DFT results

- CdCl2 [C2/m], (201) surface, against: Si: band alignment (HSE06, as a correction to r2SCAN+rVV10) HSE06 conduction band offset relative to silicon -0.59 eV, hole barrier Φh from Si at the HSE06 level 3.87 eV, HSE06 limiting injection barrier from Si -0.59 eV